Crystal & System & Method & Remark & I-Si bond length within the adsorbate [Å] & Si-H bond length within the adsorbate [Å] \\
\hline
SiH2I2 on the Si-terminated RhSi(011) surface (MnP type, axes b < a < c) with a precoverage of 8.2 I per nm² & 1.58 nm² surface supercell & rev-vdW-DF2 & - & 2.46 & 1.49 \\
SiH2I2 adsorbed on Si-terminated tetragonal WSi2(112) precovered with 14.5 Si per nm² & 1.24 nm² cell & rev-vdW-DF2 & the surface itself rearranges; the layer rearranges into a lower form than its reference; an adsorbed state may be short-lived; the search may have missed a lower arrangement of the layer & 2.46 & 1.49 \\